DFT results

PET-OMAD-S (machine-learned potential) gives LaPt2Sn (R-3m) a K0 of 100 GPa.
r2SCAN gives W₂Co (Fmmm) a K0 of 304 GPa.
LDA predicts that AlTlBiAsTe₄ (P2/m) has a K0 of 45 GPa.
PBEsol gives CsNa₂CuO₂ (I4/mmm) a K0 of 41 GPa.
PBEsol predicts that HfIr₂ (Cmmm) has a K0 of 270 GPa.
PET-OMAD-S (machine-learned potential) gives ordered Mo₃Sn₀.₅Ge₀.₅ (Pm-3) a K0 of 229 GPa.
PBEsol gives Ni₃PdSi₈ (Pm-3m) a K0 of 151 GPa.
PBEsol gives Mg₂Au₄Se₃S₅ (P1) a K0 of 65 GPa.